Crystal & Symmetry & System & Theory & Remark & Result \\
\hline
TiReS$_{3}$Se & P3m1 & -3% biaxial (0001) strain at constant perpendicular cell length & LDA & - & net spin moment 0.00 μB/atom \\
WS2 & P63/mmc & -0.5% biaxial strain in the (0001) plane & PBE+D3(BJ) & - & out-of-plane strain ε$_{⊥}$ for the (0001) orientation 0.166 % \\
InGaP2 & P3m1 & at 6 GPa & revTPSS & - & V/N 21.4 Å3/atom \\
Mg$_{2}$O$_{3}$Zn & P$\bar{3}$m1, #164 & (0001)-plane biaxial strain: -1.6% & HSE06@PBE & - & calculated VBM–CBM gap 5.10 eV \\
GeIr$_{3}$PtSi$_{3}$ & Pm, #6 & ε_[010] = +0.8%, uniaxial & PBEsol & - & V/N 14.7 Å3/atom \\
Al$_{7}$MoNi$_{3}$W & P312, #149 & - & PBE & - & formation energy from the elements -0.18 eV/atom \\
Ge$_{3}$Si$_{5}$ & Amm2, #38 & - & WC & without LO-TO splitting & highest-frequency Γ mode without LO–TO splitting 484 cm^-1 \\
Al$_{3}$In$_{2}$P$_{5}$ & R3m, #160 & - & PET-OMat-S (machine-learned potential) & - & B$_{0}$ 72 GPa \\
GaInN$_{2}$ & P3m1, #156 & (11$\bar{2}$0)-plane biaxial strain: +1.5% & PET-OMAD-S (machine-learned potential) & - & V/N 13.7 Å3/atom \\
Si$_{2}$VW & Pmm2, #25 & - & PBE & - & density 8.530 g/cc; mean NN distance 2.521 Å; a-axis lattice constant 3.036 Å; lattice parameter b 3.764 Å; c-axis lattice parameter 4.956 Å; ⟨d⟩ from the Si site to its 6 NNs 2.540 Å \\
AlGaSe$_{4}$Zn & I$\bar{4}$, #82 & pressure: 1 GPa & r2SCAN & - & ε$_{s}$ 8.9 \\
CuMnO$_{4}$P & Cmcm, #63 & - & r2SCAN & - & net spin moment 0.00 μB/atom \\
beta-GaSe & P6$_{3}$/mmc, #194 & - & r2SCAN & doubtful: it includes the strain energy of another functional's geometry & total-energy difference E − E_P63mc -0.77 meV atom⁻¹ \\
InScO3 & C2/m & at 5 GPa & PBEsol & - & first-shell O bond distance (max.) 2.403 Å; volume change -3.030 % \\
WMoSe4 & - & sheet, on the lattice of WMoS4 & PBEsol & - & EA 3.76 eV \\
I$_{3}$Y & - & ultrathin sheet & HSE06 & - & EA 3.15 eV \\